{"formula": "alpha-Al2O3", "case": "point defect C_{O}, total magnetic moment 1 μB for q = +5 and 0 μB for q = +4, metastable configuration at q = +4", "xc": "hybrid DFT (HSE06)", "remark": "it has rearranged away from the named sites; one charge is never the lowest (negative U); the same atoms are lower as another defect; an unsure charge correction; such barriers missed their lab check, and real ones can be far lower", "classical barrier to hole trapping by the defect in charge state +4, from configuration-coordinate curves [eV]": 0.28, "E_b (Marcus), hole capture, q = +4 [eV]": 0.27}
{"formula": "AlN", "case": "point defect Mo_{Al}, M_tot = 0 μ_B at q = +3, M_tot = 1 μ_B at q = +2", "xc": "DD-r2SCAN", "remark": "such barriers missed their lab check, and real ones can be far lower", "classical barrier to hole trapping by the defect in charge state +2, from configuration-coordinate curves [eV]": 0.09, "E_b (Marcus), hole capture, q = +2 [eV]": 0.09}